DFT-PBEsol gives ε-TiH2 (space group I4/mmm) (remark: without LO-TO splitting) a highest Γ-point phonon frequency of 1372 1/cm.